Calculated properties

## NbSSe [P3m1, No. 156]
PBEsol+DMFT results
maximum long-time d-shell magnetic moment in the paramagnetic phase: 0.271 μB
max. instantaneous d moment: 1.709 μB
quasi-particle mass in units of the bare band mass: 1.187

## MgTaCo2 [P4/mmm], +1.6% biaxial strain in the (001) plane, other dimensions held
PBEsol+DMFT results
maximum long-time d-shell magnetic moment in the paramagnetic phase: 0.364 μB
max. instantaneous d moment: 1.444 μB
quasi-particle mass in units of the bare band mass: 1.654